Hf₅S₄Zr₃ (space group Cm) by optB88-vdW (remark: doubtful: it includes the strain energy of another functional's geometry) -> energy of mixing from Zr2S and Hf2S in the P-3m1 structure 0.515 meV/atom